Computed values

orthorhombic Zr$_2$S [No. 63] by r²SCAN -> cell parameter a 3.446 Å, lattice constant b 5.968 Å, c 11.92 Å, calculated density 5.810 g/cm3, mean nearest-neighbor separation 2.654 Å, average nearest-neighbor distance around S (CN = 6) 2.654 Å
powellite (CaMoO$_4$) by HSE06 -> cell parameter a 5.240 Å, c 11.46 Å, calculated density 4.222 g/cm3, mean nearest-neighbor separation 1.879 Å, shortest interatomic contact 1.762 Å; vs experiment: a = 5.226, c = 11.43 Å (scheelite, 298 K, X-ray diffraction), density 4.255 g/cm³ (tetragonal, X-ray density)
ScIn6GaN8 [Pm] by PBEsol -> cell parameter a 6.064 Å, lattice constant b 3.485 Å, c 11.19 Å
trigonal ordered Mg$_{0.125}$Zn$_{0.875}$S$_{0.5}$Se$_{0.5}$ [No. 156], iodine incorporated on the selenium sublattice (site 3 of 4), with 25% iodine by r²SCAN -> cell parameter a 3.942 Å, c 27.09 Å, mean distance between the dopant and its 4 nearest neighbours 2.900 Å, change in cell volume per atom 5.758 %